Compound, Symmetry, Functional, Result
Ti5NbRh6, No. 71, DFT (r2SCAN), closest Ti–Rh contact distance 2.56 Å; closest Ti–Nb contact distance 2.73 Å
La2NiIr, No. 38, DFT (r2SCAN), closest Ni–Ir contact distance 2.73 Å; closest La–Ir contact distance 2.97 Å; closest La–Ni contact distance 2.98 Å
La6CuAu5, Immm, DFT (r2SCAN), closest La–Au contact distance 3.19 Å; closest La–Cu contact distance 3.23 Å
C21H13ClO, No. 2, r2SCAN+rVV10, closest C–H contact distance 1.08 Å; closest C–O contact distance 1.23 Å; shortest C–C distance 1.36 Å; closest C–Cl contact distance 1.74 Å
Fe6NiP4, P-6m2, DFT (r2SCAN), closest Fe–P contact distance 2.16 Å; closest Ni–P contact distance 2.53 Å
Ca2FeIr2, No. 71, DFT (r2SCAN), closest Fe–Ir contact distance 2.50 Å; closest Ca–Ir contact distance 3.05 Å
Am2Sn2O7, No. 227, DFT (r2SCAN), closest Sn–O contact distance 2.07 Å; closest Am–O contact distance 2.29 Å
C6H4CdNO5P, No. 14, r2SCAN+rVV10, closest Cd–O contact distance 2.21 Å
K2CdPo2, No. 72, r2SCAN+rVV10, closest Cd–Po contact distance 2.94 Å; closest K–Po contact distance 3.57 Å
NbTe2, No. 160, r2SCAN+rVV10, closest Nb–Te contact distance 2.81 Å
La2MgIr3Al4, P-4m2, DFT (r2SCAN), closest Ir–Al contact distance 2.55 Å; closest Mg–Al contact distance 2.62 Å; closest La–Ir contact distance 3.19 Å
CaAgIn3, No. 11, DFT (r2SCAN), closest Ag–In contact distance 2.78 Å; closest Ca–Ag contact distance 3.28 Å
K4Pa3NpN8, R-3m, DFT (r2SCAN), closest Np–N contact distance 2.29 Å; closest Pa–N contact distance 2.31 Å; closest K–N contact distance 2.99 Å
MnAlIrO6, No. 163, r2SCAN+U, closest Al–O contact distance 1.88 Å; closest Ir–O contact distance 1.94 Å; closest Mn–O contact distance 1.96 Å
Sb2As, No. 12, r2SCAN+rVV10, closest Sb–As contact distance 2.72 Å
RbSrOs2O8, No. 12, DFT (r2SCAN), closest Os–O contact distance 1.74 Å; closest Sr–O contact distance 2.50 Å; closest Rb–O contact distance 2.89 Å
NiCu4Ga, No. 12, DFT (r2SCAN), shortest Cu–Cu distance 2.46 Å; closest Ni–Ga contact distance 2.50 Å
TaNi4Ga, C2/m, DFT (r2SCAN), shortest Ni–Ni distance 2.53 Å; closest Ni–Ga contact distance 2.54 Å; closest Ta–Ni contact distance 2.54 Å
La2ScHfP4, No. 10, DFT (r2SCAN), closest Hf–P contact distance 2.68 Å; closest Sc–P contact distance 2.72 Å; closest La–P contact distance 2.94 Å
Na4GeSe4·14H2O, No. 5, r2SCAN+rVV10, closest O–H contact distance 0.97 Å; closest H–Se contact distance 2.27 Å; closest Ge–Se contact distance 2.34 Å; closest Na–O contact distance 2.34 Å
Co3Ni3Rh2, No. 59, DFT (r2SCAN), shortest Ni–Ni distance 2.42 Å; closest Co–Ni contact distance 2.47 Å; closest Co–Rh contact distance 2.51 Å
NiBiSb, No. 31, DFT (r2SCAN), closest Ni–Sb contact distance 2.53 Å; closest Ni–Bi contact distance 2.65 Å
BaMg2PtGa, No. 123, DFT (r2SCAN), closest Pt–Ga contact distance 2.44 Å; closest Mg–Pt contact distance 2.56 Å; closest Ba–Mg contact distance 3.53 Å
TiNi9As2, P4/mmm, DFT (r2SCAN), shortest Ni–Ni distance 2.50 Å; closest Ni–As contact distance 2.51 Å; closest Ti–Ni contact distance 2.51 Å